| Formula | Symmetry | System | Functional | Remark | Result |
|---|---|---|---|---|---|
| zinc blende cadmium(II) telluride | F4̄3m | Ru_Cd, total magnetization (μB): 0 for q = +2, 1 for q = +1 | r²SCAN | such energies were too low in their lab check | vertical emission energy if radiative (electron capture at charge +2) 0.80 eV; vertical photoionization energy (hole release from charge +2) 0.38 eV |
| monoclinic zirconium(IV) oxide | P2₁/c | Pd_Zr, net spin moment: 1 μB for charge -1, 0 μB for charge -2, metastable defect configuration for charge -2 | HISS | a lower electronic state was found; the host also self-traps holes; such values missed their lab check | vertical emission energy if radiative (hole capture at charge -2) 2.50 eV; vertical photoionization energy (hole release from charge -1) 4.79 eV |
| ordered Hf₀.₅Zr₀.₅O₂ | Pc | Ge_Hf, total magnetization (μB): 0 for q = 0, 1 for q = -1 | DD-r2SCAN | one charge is never the lowest (negative U); the host also self-traps holes; such values missed their lab check | vertical emission energy if radiative (hole capture at charge -1) 2.58 eV |
| monoclinic hafnium(IV) oxide | P2₁/c | Va_O–Hᵢ complex, 3-fold Hf-coordinated O site, mean distance 2.08 Å, total magnetic moment 1 μB for q = +2 and 0 μB for q = +1, metastable configuration for q = +1 | HSE | one charge is never the lowest (negative U); the pair isn't bound at some charges; such energies were too low in their lab check | vertical emission energy if radiative (electron capture at charge +2) 0.73 eV; vertical photoionization energy (electron release from charge +1) 2.81 eV |
| zinc blende aluminium arsenide | - | Ti_Al, total magnetization (μB): 1 for q = 0, 2 for q = -1 | r²SCAN | such energies were too low in their lab check | vertical emission energy if radiative (electron capture at charge 0) 0.16 eV; vertical photoionization energy (electron release from charge -1) 0.38 eV; vertical emission energy if radiative (hole capture at charge -1) 1.43 eV; vertical photoionization energy (hole release from charge 0) 1.65 eV |
| anatase titanium(IV) oxide | I4₁/amd | Ni_Ti, total magnetization (μB): 1 for q = +1, 0 for q = 0 | HISS | the same atoms are lower as another defect; a lower electronic state was found; such values missed their lab check | vertical emission energy if radiative (electron capture at charge +1) 1.59 eV |
| cubic MgO (magnesium monoxide) | Fm3̄m | Co_Mg, total magnetization (μB): 3 for q = 0, 2 for q = -1 | HSE | such energies were too low in their lab check | vertical emission energy if radiative (electron capture at charge 0) 0.26 eV; vertical photoionization energy (electron release from charge -1) 2.69 eV; vertical emission energy if radiative (hole capture at charge -1) 3.85 eV; vertical photoionization energy (hole release from charge 0) 6.28 eV |
| α-Al2O3 | R-3c | Zn on Al's site next to interstitial H, net spin 1 μB at charge -1 and 0 μB at charge -2 | r²SCAN | one charge is never the lowest (negative U); the pair isn't bound at some charges; such energies were too low in their lab check | vertical emission energy if radiative (electron capture at charge -1) 0.61 eV; vertical photoionization energy (electron release from charge -2) 4.49 eV; vertical emission energy if radiative (hole capture at charge -2) 2.66 eV; vertical photoionization energy (hole release from charge -1) 6.54 eV |
| β-trisilicon tetranitride | - | Al_Si–Va_N complex, N site type: 3 × Si at mean 1.73 Å, spin polarization 1 μB at q = +1 and 0 μB at q = 0 | HSE | one charge is never the lowest (negative U); such energies were too low in their lab check | vertical emission energy if radiative (electron capture at charge +1) 3.62 eV; vertical photoionization energy (hole release from charge +1) 2.15 eV |
| beta-gallium sesquioxide | C2/m | C_O–Va_O complex, on O bonded to 3 Ga at 1.91 Å on average and O bonded to 4 Ga at 2.01 Å on average, magnetization 0 μB per cell at charge 0 and 1 μB per cell at charge -1 | r²SCAN | one charge is never the lowest (negative U); the host also self-traps holes; such energies were too low in their lab check | vertical emission energy if radiative (hole capture at charge -1) 1.35 eV |
| 4H-carborundum | P6₃mc | Cᵢ–Oᵢ complex, total magnetization (μB): 0 for q = +2, 1 for q = +1 | HISS | such values missed their lab check | vertical emission energy if radiative (electron capture at charge +2) 1.89 eV; vertical photoionization energy (electron release from charge +1) 2.86 eV; vertical emission energy if radiative (hole capture at charge +1) 0.82 eV; vertical photoionization energy (hole release from charge +2) 1.79 eV |
| cubic boron monoarsenide | - | Ti_B, total magnetization (μB): 1 for q = 0, 2 for q = -1 | HSE | such energies were too low in their lab check | vertical emission energy if radiative (electron capture at charge 0) 0.43 eV; vertical photoionization energy (electron release from charge -1) 0.49 eV; vertical emission energy if radiative (hole capture at charge -1) 1.33 eV; vertical photoionization energy (hole release from charge 0) 1.39 eV |